Calculated properties

Crystal, Symmetry, System, Functional, Remark, Result
Ga2MnNiRh4, P4/mmm, "neutral vacancy on the Ni sublattice (V_Ni), supercell of 32 atoms", DFT (PBEsol), -, electronic density of states near the Fermi level (within about 0.4 eV) 0.816 states/eV per atom; spin polarization P close to the Fermi level 15.36 %; net spin magnetization integrated over the cell 20.51 μ_B; maximum spin magnetic moment on a single atom 3.365 μ_B
Au3SnSr2Zn4, P-4m2, "neutral vacancy on the Zn sublattice (V_Zn) (site 2 of 3), supercell of 30 atoms", HISS, -, electronic density of states near the Fermi level (within about 0.4 eV) 0.345 states/eV per atom
TiPdIn, P-62m, -, r2SCAN meta-GGA, -, electronic density of states near the Fermi level (within about 0.4 eV) 0.710 states/eV per atom; GH 47.73 GPa; modulus of elasticity (Hill average) 127.9 GPa; elastic tensor component C11 218.2 GPa; elastic tensor component C12 111.4 GPa; elastic tensor component C13 107.4 GPa
1T-S2Ta, -, "Pb-on-Ta substitution (Pb_Ta), 5.56% Pb doping", r2SCAN+D3(BJ), "doubtful: the cells may differ in a second way, such as a distortion that only some of them made, so their differences needn't come from the stated change", electronic density of states near the Fermi level (within about 0.4 eV) 0.367 states/eV per atom
Al2AsGa2N3, P1, "Si-on-As substitution (Si_As) (next to 1 Al and 3 Ga), 1 out of 4", r2SCAN meta-GGA, -, electronic density of states near the Fermi level (within about 0.4 eV) 0.043 states/eV per atom
TiCrC, R3m, -, r2SCAN+rVV10, -, electronic density of states near the Fermi level (within about 0.4 eV) 0.818 states/eV per atom
As2BaCu4, R-3m, "S-on-As substitution (S_As), 1 out of 8", r2SCAN+SOC, -, electronic density of states near the Fermi level (within about 0.4 eV) 0.243 states/eV per atom
Zr2CuAs4, P-4m2, "Sn substituting for As (site 1 of 3), 1 in 16", r2SCAN+SOC, -, electronic density of states near the Fermi level (within about 0.4 eV) 0.228 states/eV per atom
Al5AsGa3N7, Cm, "Zn-on-Ga substitution (Zn_Ga) (site 1 of 3), 1 out of 6", r2SCAN+SOC, -, electronic density of states near the Fermi level (within about 0.4 eV) 0.023 states/eV per atom
GaPdSc, Pnma, -, r2SCAN+SOC, -, electronic density of states near the Fermi level (within about 0.4 eV) 0.480 states/eV per atom
TaW2MoP4, P3m1, "Zr substituting for W (site 1 of 2), 1 in 8", DFT (PBEsol), -, electronic density of states near the Fermi level (within about 0.4 eV) 0.384 states/eV per atom
B2Nb3, P4/mbm, "Zn-on-Nb substitution (Zn_Nb) (12-fold site), 1 out of 18", DFT (PBEsol), -, electronic density of states near the Fermi level (within about 0.4 eV) 0.336 states/eV per atom
Pd4Pt4Si, Cm, -, SOGGA, -, electronic density of states near the Fermi level (within about 0.4 eV) 0.932 states/eV per atom
Mg5HfAg4, P4/mmm, "neutral Mg vacancy (site 2 of 3), 40-atom cell", DFT (PBEsol), -, electronic density of states near the Fermi level (within about 0.4 eV) 0.474 states/eV per atom
Al2As2Ga4N3P, R3, -, WC, -, electronic density of states near the Fermi level (within about 0.4 eV) 0.114 states/eV per atom
Ba3Cu2IrRh3Sn6, F222, -, DFT (PBEsol), doubtful: it relaxed to a cell whose proportions differ from the given one's by over 8%, electronic density of states near the Fermi level (within about 0.4 eV) 0.625 states/eV per atom; ΔH_mix relative to BaRhIrSn2 (I-4m2) and BaRhCuSn2 (I-4m2) -1.406 meV per atom
Cr3NPd, Pm-3m, -, HSE06 hybrid DFT, not the ground state; doubtful, electronic density of states near the Fermi level (within about 0.4 eV) 0.607 states/eV per atom
CoSi4, P3_121, "Sn-on-Si substitution (Sn_Si) (site 2 of 3), 1 out of 24", DFT-LDA, -, electronic density of states near the Fermi level (within about 0.4 eV) 0.237 states/eV per atom
CGe6Si5, Pmm2, "Al-on-Si substitution (Al_Si) (site 2 of 5), 1 out of 20", GFN1-xTB (tight binding), -, electronic density of states near the Fermi level (within about 0.4 eV) 0.139 states/eV per atom
Hf9PSe20Te9Zr6, P31m, -, SCAN+rVV10, -, electronic density of states near the Fermi level (within about 0.4 eV) 0.160 states/eV per atom
Sc5RuPd4, P4/mmm, "neutral Sc-on-Ru antisite, 40-atom cell", OFR2, -, electronic density of states near the Fermi level (within about 0.4 eV) 0.661 states/eV per atom
Ba2FeNbO6, P4/mmm, -, r2SCAN+rVV10, not the ground state, electronic density of states near the Fermi level (within about 0.4 eV) 0.136 states/eV per atom; spin polarization P close to the Fermi level -49.52 %; maximum spin magnetic moment on a single atom 3.929 μ_B
AuLa5Pd2, I4/mcm, "neutral vacancy on the La sublattice (V_La) (14-fold site), supercell of 32 atoms", vdW-DF-cx, -, electronic density of states near the Fermi level (within about 0.4 eV) 1.197 states/eV per atom
FeMn6Pt, P4/mmm, "Os-on-Fe substitution (Os_Fe), 1 out of 4", r2SCAN meta-GGA, doubtful, electronic density of states near the Fermi level (within about 0.4 eV) 0.778 states/eV per atom; spin polarization P close to the Fermi level -29.23 %; net spin magnetization integrated over the cell 57.43 μ_B; maximum spin magnetic moment on a single atom 3.888 μ_B
MoN3Ta2, P-6m2, "As-on-N substitution (As_N) (next to 6 Ta), 1 out of 12", r2SCAN meta-GGA, -, electronic density of states near the Fermi level (within about 0.4 eV) 0.323 states/eV per atom
Al4MoNbNi2, P-4m2, -, HSE12s, -, electronic density of states near the Fermi level (within about 0.4 eV) 0.640 states/eV per atom
Fe2Pt9V, P4/mmm, "neutral vanadium antisite on the Fe site, supercell of 48 atoms", r2SCAN+rVV10, -, electronic density of states near the Fermi level (within about 0.4 eV) 0.820 states/eV per atom; spin polarization P close to the Fermi level 2.90 %; net spin magnetization integrated over the cell 41.35 μ_B; maximum spin magnetic moment on a single atom 3.635 μ_B
Au3BaSi, C2/m, "neutral Si antisite on the Au site (Si_Au) (8-fold site), supercell of 30 atoms", HSE06 hybrid DFT, -, electronic density of states near the Fermi level (within about 0.4 eV) 0.325 states/eV per atom
ScTe, P6_3/mmc, "S-on-Te substitution (S_Te) (site 2 of 2), 25% S doping", DFT (PBEsol), "doubtful: the average over energy may be far from the value at the Fermi level itself, and can even change the other way", electronic density of states near the Fermi level (within about 0.4 eV) 0.663 states/eV per atom
AuPtTi, I4mm, "neutral Ti antisite on the Au site (Ti_Au), supercell of 27 atoms", LAK, -, electronic density of states near the Fermi level (within about 0.4 eV) 0.617 states/eV per atom
AlCoCu, F-43m, "Zn-on-Cu substitution (Zn_Cu), 1 out of 8", DFT (PBEsol), -, electronic density of states near the Fermi level (within about 0.4 eV) 1.027 states/eV per atom; spin polarization P close to the Fermi level -5.51 %
C49 HfSi2, Cmcm, "Pb substituting for Si (next to 4 Hf and 4 Si), 25% Pb", TM, -, electronic density of states near the Fermi level (within about 0.4 eV) 0.303 states/eV per atom